Calculated properties

At the HSE06 level, RhSbSe (P213) shows an electronic permittivity of 17.5, a refractive index of 4.19, a birefringence of 0.000, a reflectance below the gap of 0.378 and an electronic polarisability of 12.2 Å³ per formula unit.

At the r2SCAN level, MgV2O6 (magnesium metavanadate) (Amm2) shows an electronic permittivity of 3.38, an ionic permittivity of 8.65, a refractive index of 1.84, a birefringence of 0.472, a reflectance below the gap of 0.087 and an electronic polarisability of 14.1 Å³ per formula unit.

When Na4SiO4 (P-1) is measured, the refractive index is 1.53 (at 589 nm). According to HSE06, Na4SiO4 (sodium orthosilicate) (P-1) has an electronic permittivity of 2.32, a refractive index of 1.52, a birefringence of 0.008, a reflectance below the gap of 0.043 and an electronic polarisability of 8.28 Å³ per formula unit.

According to HSE06, Sm(OH)2Cl (Pnma) has an electronic permittivity of 3.21, a refractive index of 1.79, a birefringence of 0.040, a reflectance below the gap of 0.080 and an electronic polarisability of 7.54 Å³ per formula unit.